{"compound": "amorphous HfO2 with 6.7 OH/nm²", "system": "reaction [C2H5O]* + Hf(MeCp)2Me(OMe) → Me* + [C2H5O]Hf(MeCp)2(OMe) (Hf(MeCp)2Me(OMe) = methoxo(methyl)bis(methylcyclopentadienyl)hafnium) at a full inhibitor layer of ethanol (bound by EtOH + OH* → C2H5O* + H2O; 5.9 per nm²), 1.19 nm² cell", "method": "r2SCAN+rVV10", "remark": "not checked against measurements; one patch of a glass that a learned potential made", "ΔE_rxn (separated reactants → adsorbed products) [eV]": 0.02, "energy of the separated products relative to the separated reactants [eV]": 0.66}